DFT results

* outward diffusion of N at the stepped Mo(321) surface, the most weakly bound atom of an adsorbed layer of 10.8 N atoms/nm² (6 per cell), with the others left on the surface, from its most stable site up to 2.15 Å deep to that on the surface: rev-vdW-DF2 (remark: not checked against measurements; metastable, as a structure with another adatom moved lies lower; a whole plane shifted sideways, so it may depend on the slab's size) overall energy barrier without zero-point correction 1.32 eV, ZPE(TS) − ZPE(IS) -0.03 eV, kinetic prefactor (300 °C) 8.9e+12 s⁻¹
* the reaction Rh(CH2CHCH2)(CO)2* + H* → Rh(CO)2* + CH3CHCH2* on Rh(100): harmonic transition-state theory on rev-vdW-DF2 (remark: this method missed its lab check on barriers; the saddle is only one stage's, and another may be higher; DFT didn't follow the whole path) log₁₀(k1/s⁻¹), forward step, per site with θ = 1 for each adsorbed reactant, T = 200 °C 5.1, log₁₀(k1/s⁻¹), forward step, per site with θ = 1 for each adsorbed reactant, T = 300 °C 6.6, log₁₀(k1/s⁻¹), forward step, per site with θ = 1 for each adsorbed reactant, T = 400 °C 7.6, base-10 logarithm of the per-site reverse rate constant in s⁻¹ at 300 °C and unit coverages 7.0
* non-crystalline In-Ga oxide of metal composition In:Ga = 2:1, O atom (neighbours In at 2.16 Å (which has 5 O), In at 2.18 Å (5 O), In at 2.24 Å (5 O), In at 2.44 Å (6 O); 2.33 Å from the defect) at an O vacancy holding one H (charge +1; as H on metal; the missing O was bonded to 2 In and 1 Ga; nearest metals Ga at 1.9 Å, In at 2.3 Å, In at 2.6 Å, In at 3.2 Å and In at 3.4 Å): HSE06 on r²SCAN geometries (remark: such values missed their lab check; a learned potential made the glass) ¹⁷O QCC (C_Q) 2.72 MHz, electric field gradient asymmetry parameter 0.43
* Zr (space group P63/mmc), Sc on Zr's site at the prismatic ⟨a⟩ edge dislocation, Burgers vector 1/3⟨11-20⟩, line along [0001], glide plane (1-100), one defect per 10.2 Å of line: DFT (PBEsol) (remark: the same calculation in r2SCAN missed its lab check in other metals; only the best place tried, as it's hardly bound or is repelled) defect–dislocation binding energy, positive for attraction 0.00 eV
* S(ads) on the Pd (100) facet, S coverage 1.6 atoms/nm², lowest-energy site: rev-vdW-DF2 (remark: this method missed its lab check on pure metals) reaction energy for H2S(g) → S(ads) + H2(g) (negative if exothermic) -2.56 eV
* rhodium aluminide (space group Pm-3m), V_Al–I complex, I adjacent to 8 Rh and 6 Al: r²SCAN+rVV10 on rescaled r²SCAN geometries (remark: not checked against measurements; the small cell strains the interstitial, raising its energy) Eb of interstitial I to the vacancy (no ZPE, Eb > 0 for attraction) 7.66 eV, vacancy trap binding energy for the iodine interstitial (attraction positive, r2SCAN ZPVE included) 7.68 eV
* initially bare monoclinic HfO2(-111), after adding 10.7 HCl per nm², one impact of a neutral 25 eV Ar atom, normal impact, in-plane distance from the aim point 1.65 Å for Cl (depth 1.4 Å) and 0.67 Å for H (depth 4.0 Å), sample at 0 K, depths referenced to the topmost host atom, negative outward: r²SCAN molecular dynamics (remark: the total energy wasn't well conserved; one trajectory, not a mean) projectile's kinetic energy 1.2 fs into the simulation 25.01 eV, projectile's kinetic energy 7.1 fs into the simulation 24.97 eV, projectile's kinetic energy 13 fs into the simulation 24.82 eV, projectile's kinetic energy 18.9 fs into the simulation 24.50 eV, projectile's kinetic energy 24.9 fs into the simulation 24.29 eV, projectile's kinetic energy 30.9 fs into the simulation 24.41 eV
* bare 4H-SiC(11-20), Si atom (bonded to 3 C and N) of intact adsorbed SiMe3(NMe2), coverage 0.93 per nm²: HSE06 ΔSCF on r²SCAN+rVV10 geometries (remark: its lab check passed, but had no case like this; at best metastable, as a reacted form is lower) Si 2p3/2 BE (vs. E_vac of the adsorbate-free surface, one-point calibration to experiment) 106.81 eV, Si 2p3/2 BE shift from the substrate signal 1.24 eV
* NbAl3 (space group I4/mmm), Ga on Nb's site, rich limits set by the pure elements or spontaneous vacancies, ignoring other compounds: DFT (r2SCAN) (remark: not checked against measurements) dissolution energy of Ga from bulk Ga (Nb-rich) 3.80 eV, dissolution energy of Ga from bulk Ga (Al-rich) 1.87 eV
* amorphous Ga2O3 (a-Ga2O3), O atom (bonded to 3 Ga; 3.07 Å from the defect) at an O vacancy (charge 0; the missing O was bonded to 3 Ga; nearest metals Ga at 1.5 Å, Ga at 1.6 Å, Ga at 2.1 Å, Ga at 3.2 Å and Ga at 3.4 Å): LAK on r²SCAN geometries (remark: such values missed their lab check; a learned potential made the glass) ¹⁷O QCC (C_Q) 5.03 MHz
* HZO (space group Pc), C(O)–Y(Zr) complex, polar orthorhombic phase, Hf and Zr in alternate (001) planes, charge +1, at a 3-fold site of O, C1 symmetry, local vibrational mode: the only one: DFT (r2SCAN) (remark: its lab check passed, but had no case like this) harmonic vibrational frequency 915 cm-1, harmonic frequency with ¹³C substituted for ¹²C at the defect C atom 889 cm-1
* one V atom on a free-standing graphene membrane with a F-terminated nanopore made by removing one six-membered ring, with 6 rim atoms bearing one F each: HSE06+rVV10 on r²SCAN+rVV10 geometries (remark: the same calculation in r2SCAN+rVV10 missed its lab check) ETS − E_free atom for penetration through the sheet -0.84 eV, ETS for penetration vs. adatom on the pristine sheet -0.08 eV
* the reaction Ir(C2H4)2(acac)* → Ir(C2H4)(acac)* + C2H4* on Ir(111) precovered with 15.5 Zn per nm², 1.61 nm² cell, acac: acetylacetonate: harmonic transition-state theory on r²SCAN+rVV10//rev-vdW-DF2 (remark: the same calculation in rev-vdW-DF2 missed its lab check on clean surfaces' barriers; may be too fast, as any rise to the separated fragments isn't counted) log₁₀ of the forward rate constant kf (s⁻¹) at 200 °C 6.9, log₁₀ of the forward rate constant kf (s⁻¹) at 300 °C 8.2, log₁₀ of the forward rate constant kf (s⁻¹) at 400 °C 9.1, log10 of the reactive uptake coefficient per gas-surface collision at T = 300 °C -1.5
* the reaction Ni(acac)* → Ni(CH3C(O)CHC(CH2)O)* + H* on Al-terminated Ni2Al3(10-11), acac: acetylacetonate: r²SCAN+rVV10//rev-vdW-DF2 (remark: the same calculation in rev-vdW-DF2 missed its lab check; the barrier may be too low, as DFT didn't follow the whole path) Ea from the adsorbed reactant 0.29 eV
* monoclinic P21/c ZrO2 co-doped with Sr (6.25%) and Ta (12.5%) on the cation sublattice, stress-free, Zr26Ta4Sr2O64 SQS supercell, one configuration: r²SCAN+rVV10 (remark: not checked against measurements) relative energy with respect to the ferroelectric Pca2_1 phase -42.5 meV per formula unit
* OOH(ads) on PF3-precovered Ru(0001) with a PF3 areal density of 2.9 × 10^14 cm⁻², supercell area of 1.02 nm²: r²SCAN+rVV10//rev-vdW-DF2 (remark: the same calculation in rev-vdW-DF2 missed its lab check on clean surfaces; an adsorbed state may be short-lived; a bond is so stretched that an adsorbate may be little more than its pieces; includes a transfer of charge that depends on the cell, and is probably overstated) change in adsorption energy relative to the clean surface (positive = weaker binding) -0.10 eV